When the gas-phase reaction WO2Br2 + H2 → WO2HBr + HBr is calculated with r²SCAN-D4//PBE0-D3(BJ) (remark: not checked against measurements), the molar enthalpy of reaction, Δ_rH_m, at 298 K is 132.1 kJ/mol.
When a Si dangling bond (backed by two O and one Si) near the interface of SiO2 on Si(110) (1.4 Å into the amorphous SiO2 from interface 1, total charge 0, reaction: Si• + NH3 → Si-NH2 + H) is calculated with RPBE (remark: one path at one site in one model; the released atom ends up bonded, not free; an end point may not be fully relaxed; more than one step, with one saddle converged; not checked against measurements), the activation energy of the forward reaction is 0.19 eV.
When Al(N(CH3)3) adsorbed on W(110) is calculated with rev-vdW-DF2, the d(Al_ads–W_surf), shortest is 2.55 Å, the d(Al–N) in the adsorbate is 2.03 Å and the d(C–N) in the adsorbate is 1.49 Å.
When a top Zn atom (originally bonded to 3 O) carrying 2 Cl and 2 py (the surface has 2 H on its O atoms; py = pyridine) on unmodified (10-10) surface of B4-type (wurtzite) ZnO (1.34 nm² slab cell) is calculated with r²SCAN+rVV10 (remark: a state may be metastable), the q_Bader(Zn) is 1.26 e, the total Bader charge on the ligands is -1.15 e, the displacement of the Zn atom away from the surface is 2.32 Å, the minimum Zn-surface bond length is 1.94 Å and the number of bonds anchoring the zinc atom to the surface that remain is 1.
When the reaction O-H* + Ru(acac)2(CO)2 → O-Ru(acac)(CO)2* + Hacac (Ru(acac)2(CO)2 = bis(acetylacetonato)dicarbonylruthenium) at a full inhibitor layer of acetic acid (bound by AcOH + OH* → C2H3O2* + H2O; 3.4 per nm²), less one molecule per cell, on amorphous SiO2 with 4.1 OH per nm² (1.45 nm² cell) is calculated with r²SCAN+rVV10 (remark: not checked against measurements; one patch of a glass that a learned potential made; the slab has a lower form), the ETS − E(separated reactants) is 0.39 eV, the energy barrier with respect to the adsorbed state is 1.38 eV, the ETS(inhibited) − ETS(uninhibited), each at its best site is 0.60 eV, the reaction energy from the separated reactants to the adsorbed products is -0.44 eV and the overall energy change of reaction from isolated reactants to isolated products is 0.74 eV.
We ran ωB97M-V//ωB97X-D3(BJ) on the gas-phase dissociation La(tBu)Cl2 → LaCl2 + tBu (remark: not checked against measurements) and found that its bond strength (BDE, 0 K) is 2.58 eV.
When the complex formed by silicon replacing indium and an oxygen interstitial in bixbyite In2O3 (q = +1, 6-fold coordinated In site, host In–O bond lengths 2.13–2.23 Å) is calculated with r2SCAN, the Bader charge of one O atom 0.9 Å from the defect center is -0.83 e, the Bader charge of one O atom 1.9 Å from the defect center is -1.42 e, the Bader charge of one O atom 2.0 Å from the defect center is -1.47 e, the Bader charge of one O atom 2.1 Å from the defect center is -0.71 e, the Bader charge of one O atom 2.2 Å from the defect center is -1.38 e and the Bader charge on a single O atom at 2.5 Å from the defect centre, the lower of 2 distinct values there is -1.47 e.
We ran r²SCAN-D4//ωB97X-D3(BJ) on the gas-phase dissociation PCl2(NEt2) → PCl2 + NEt2 (remark: not checked against measurements) and found that its bond strength (BDE, 0 K) is 2.76 eV.
When the reaction Ru(chd)(CO)3* → Ru(CO)3* + chd* on Ru(10-15) (chd: 1,3-cyclohexadiene) is calculated with r²SCAN+rVV10//rev-vdW-DF2 (remark: this method puts whole depositions too far uphill), the ΔrE for separately adsorbed species is -1.75 eV.
When the Si-Si dimer bond cleavage step of silicon etching by aqueous OH⁻ (modeled at SiH-Si in a cage of nine Si atoms cut from Si(100) and capped with H) (associative pathway, 3 additional explicit waters, etchant concentration 1 mol/L) is calculated with ωB97M-V/SMD//B3LYP-D4 (remark: this method missed its lab check), the gas-phase electronic energy term in the Gibbs free energy barrier ΔG‡ at 25 °C is -102.2 kJ/mol, the ΔΔG‡_solv (continuum model, 25 °C) is 82.0 kJ/mol, the zero-point component ΔE_ZPE of the Gibbs activation energy at 25 °C is 11.1 kJ/mol, the thermal enthalpy contribution to the Gibbs free energy of activation at 25 °C is -1.9 kJ/mol and the entropic component of the activation free energy (−TΔS, 25 °C) is 59.4 kJ/mol.
When an N atom (bonded to 2 C and Si; one of 2 alike) of intact adsorbed SiMe2(NMe2)2 on Ir(111)-(2×2) with 0.25 ML of O in fcc sites (surface coverage 0.98 nm⁻²) is calculated with r²SCAN+rVV10, the smallest bonded N–C distance is 1.40 Å, the N-C bond length (max) is 1.46 Å, the bonded N–Si distance is 1.75 Å and the z coordinate relative to the highest non-hydrogen atom of the slab without adsorbate is 2.5 Å.
We ran PBE0-D3(BJ) on gaseous IrCl4 (remark: a ground state's spin is unsure) and found that its R(Ir-Cl), central atom-ligand is 2.214 Å, its q_IAO of the central Ir is 1.04 e and its central-atom Ir charge from Bader charge analysis is 1.25 e.
We ran RPBE on rescaled r²SCAN geometries on a substrate-free layer, 0.56 nm thick, parallel to the (111) plane of AlPt (space group P213, no. 198) ([10-1] transport at 300 K, 8 atomic planes, top and bottom surfaces differ, upper one terminated by Pt and cut 0.87 Å above the nearest underlying Al plane) (remark: not checked against measurements) and found that its width-normalised Sharvin conductance GSh/W is 3.35 G₀/nm, its ballistic conductance per unit area is 0.455 ×10¹⁵ S/m², its ballistic conductance per unit area relative to bulk is 2.01 and its electrical conductivity normalized to the bulk value for the same constant relaxation time is 1.56.
When TiI4 adsorbed on a bare TiSi2 (C54) (001) slab (molecular adsorbate, areal density 0.64 nm⁻²) is calculated with optB88-vdW (remark: partly dissociated, with a bond stretched by over 18%; the thin slab distorts; the surface is metastable, as it has a lower form), the length of the shortest adsorbate-to-surface Ti-Si bond is 2.50 Å.
We ran ωB97M-V/SMD//B3LYP-D4 with no outer waters on [Pd(NO3)(H2O)3]+ (solvent: water) (square planar, singlet, ligand bound by 1 O; ligand, in any protonation state: nitrate) and found that its q_IAO(Pd) is 1.07 e, its total IAO charge on coordinated NO3 is -0.69 e, its mean net charge per inner-sphere water molecule in the intrinsic atomic orbital basis is 0.20 e and its IAO partial charge of the most positively charged hydrogen atom is 0.455 e.
We ran harmonic transition-state theory on r²SCAN+rVV10//rev-vdW-DF2 on the surface dissociation step NCCN(ad) → 2 CN(ad) on molybdenum(110) (remark: the same calculation in rev-vdW-DF2 missed its lab check on barriers) and found that its log10(kf/s⁻¹) at 200 °C is 8.8, its log10(kf/s⁻¹) at 300 °C is 9.6, its log10(kf/s⁻¹) at 400 °C is 10.2 and its common logarithm of the rate constant of the back reaction in s⁻¹ per site, at 300 °C and unit coverages is -0.5.
When an In atom (bonded to 5 O; 3.76 Å from the defect) at interstitial H (charge -1; as H on metal; nearest metals Ga at 1.5 Å, Ga at 2.5 Å, Zn at 2.8 Å, Ga at 3.3 Å and Ga at 3.4 Å) in a-InGaZnO4 at a low density of 5.53 g/cm³ is calculated with r2SCAN (remark: not checked against measurements; a learned potential made the glass; usually not the lowest form at this charge; includes a lasting rearrangement of the glass; without the cell's charged background, about 0.2 eV higher per unit of positive charge; with the core hole its sign may differ), the initial-state contribution to the In 1s binding energy shift from the average over In atoms in the defect-free film is -0.08 eV and the initial-state indium 1s core-electron binding energy minus that of the same atom without the defect is -0.14 eV.
When H interstitial in 3:1:1 (In:Ga:Zn) amorphous In-Ga-Zn oxide (168-atom supercell, sample 8, EF at the CBM, referenced to ½H2) is calculated with HSE06 (relaxed in HSE06) (remark: a learned potential made the glass; the activation energy is too high, to judge by measurements), the E_f + Em (lowest formation energy, long-range migration barrier), q = +1 is 0.05 eV.
When a Cl atom (bonded to Mo, and to 2 Cu of the surface) of intact adsorbed MoO2Cl2 on bare Cu(111) surface (surface coverage 1.14 nm⁻²) is calculated with r²SCAN on r²SCAN+rVV10 geometries (remark: partly dissociated, with a bond stretched by over 18%; at best metastable, as a reacted form is lower), the Cl Bader charge (ground state) is -0.57 e, the Bader charge on core-ionised Cl, counting the hole's positive charge is -0.04 e and the number of electrons gained by the adsorbate on core-hole formation from Bader analysis, which overestimates the charge transfer is 0.61.
We ran HSE06 on silicon in an interstitial position in 2H-MoSe2 (remark: a lower state may be missing; a charge may not be stable; this method missed its lab check) and found that its lowest stable defect charge state is -2 e.
When an H atom (neighbours Zn at 1.67 Å (which has 3 O), Zn at 1.71 Å (3 O); nearest O at 2.78 and 2.84 Å) at an O vacancy holding one H (charge +1; as H on metal; the missing O was bonded to 1 In, 1 Ga and 2 Zn; nearest metals Zn at 2.0 Å, Zn at 2.0 Å, Ga at 2.2 Å, In at 2.9 Å and Zn at 3.1 Å) in non-crystalline In–Ga–Zn oxide with [In]:[Ga]:[Zn] = 2:1:2 is calculated with r2SCAN (remark: such values missed their lab check, which had only other elements; a learned potential made the glass; includes a lasting rearrangement of the glass; the sign means little, as η is near 1), the electric quadrupole coupling constant C_Q of the ²H nucleus is 0.044 MHz and the EFG asymmetry parameter η is 0.96.
We ran LAK + Landauer transport on the bcc Mo(110) / 3 atomic planes of Ta-terminated rock-salt TaN(111) / bcc W(110) junction (written from the bottom layer up, lattice-matched with 6:5:6 surface cells, strains up to 1.1%, close-packed rows misoriented by 19° at the lower interface and 19° at the upper) (remark: the same calculation in r2SCAN missed its lab check on sharp joins of pure metals; an idealized interface) and found that its specific resistance is 2.36 fΩ m², its mean electron reflectivity seen from the lower Mo is 74.3 %, its mean electron reflection probability for incidence from the upper W is 60.0 % and its Landauer conductance per unit area is 0.2851 ×10¹⁵ S/m².
When an isolated pair of neutral Sc and Pt atoms (lowest electronic state found, relative to the separate atoms) is calculated with scalar-relativistic ωB97M-V (remark: not checked against measurements; lacks spin-orbit coupling, which matters here), the interatomic potential energy U(r) at r = 1 Å is 142.7 eV, the interatomic potential energy U(r) at r = 1.1 Å is 87.10 eV, the interatomic potential energy U(r) at r = 1.2 Å is 52.67 eV, the interatomic potential energy U(r) at r = 1.3 Å is 31.13 eV, the interatomic potential energy U(r) at r = 1.4 Å is 17.54 eV and the interatomic potential energy U(r) at r = 1.5 Å is 8.940 eV.
We ran r²SCAN+rVV10 on lone chromium atom on a free-standing one-layer 1T-SnS2 membrane with two S vacancies, one in each face and as near each other as possible (adatom at its adsorption site, supercell with 46 sheet atoms) (remark: the spin state depends on the k-mesh) and found that its HOMO energy relative to the vacuum level on the atom's side is -5.79 eV and its LUMO level, with the atom-side vacuum level as zero is -5.25 eV.
When the reaction Hf(NMe2)3* + F* + HNMe2(g) → Hf(NMe2)4* + HF(g) at a top Hf atom (originally bonded to 5 F and 1 O) on amorphous HfO2 with 6.7 F/nm² (1.19 nm² slab cell) is calculated with rev-vdW-DF2//r²SCAN+rVV10 (remark: not checked against measurements; a state may be metastable; one patch of a glass that a learned potential made; the surface is metastable, as it has a lower form), the ΔE_uptake of the ligand is 2.11 eV.
We ran scalar-relativistic r²SCAN on an isolated system of one neutral helium atom and one neutral scandium atom (lowest-energy spin-unrestricted solution found) and found that its expectation value of S² at a separation of 1.2 Å is 1.00, its expectation value of S² at a separation of 1.3 Å is 1.08, its expectation value of S² at a separation of 1.4 Å is 1.15, its expectation value of S² at a separation of 1.5 Å is 1.20, its expectation value of S² at a separation of 1.6 Å is 1.24 and its expectation value of S² at a separation of 1.8 Å is 1.28.
We ran RPBE//rev-vdW-DF2 on MoF4* dissociation to MoF3* + F* over the hexagonal MoSi2(10-11) surface with Si termination (remark: this method puts whole depositions too far uphill; the surface itself rearranges; a bond is so stretched that an adsorbate may be little more than its pieces) and found that its ΔrE for separately adsorbed species is -1.41 eV.
We ran optB88-vdW//r²SCAN+rVV10 on the reaction Si-H* + aniline → Si-NHPh* + H2 on β-Si3N4(0001) functionalized with Si-H (6.0 nm⁻²) and NH (6.0 nm⁻²) (in-plane cell area 1.50 nm²) (remark: not checked against measurements) and found that its reaction energy from the separated reactants to the adsorbed products is -0.81 eV, its overall energy change of reaction from isolated reactants to isolated products is -0.70 eV and its E_des of the gaseous product is 0.12 eV.
We ran DD-RSH-CAM on oxygen in an interstitial position in tungstenite (WS2) (space group P63/mmc, no. 194) and found that its r_min(O–S), charge state q = 0 is 1.45 Å.
When the gas-phase reaction WCl5 + SiH(OSiH3)3 → W(Si(OSiH3)3)Cl4 + HCl (second reactant: a molecular model of a hydride; surface modeled: silica) is calculated with ωB97X-D3(BJ), the new H–Cl bond length in the second product is 1.28 Å and the MBO(H–Cl) for the new bond in the second product is 0.99.
We ran r²SCAN+rVV10//rev-vdW-DF2 on the reaction IrCl3* + SiI3* → IrCl2* + SiClI3* on Si-terminated IrSi(011) (axes b < a < c) (remark: the same calculation in rev-vdW-DF2 missed its lab check; a bond is so stretched that an adsorbate may be little more than its pieces; a lower path, on which other bonds change too, may exist; the barrier may be far too high, as the path may not begin at the reactant's lowest pose; further bonds break past the saddle) and found that its activation energy relative to the separately adsorbed reactants is 1.37 eV.
We ran PBE0-D3(BJ)//ωB97M-V on the gas-phase reaction La(OMe)3 + NH3 → La(NH2)(OMe)2 + MeOH (remark: not checked against measurements; the saddle lies below the separated products; the reactants first form a complex; the barrier from the reactants' complex may be much higher) and found that its single-step enthalpy of the transition state relative to separated reactants at 298 K is -11.5 kJ/mol.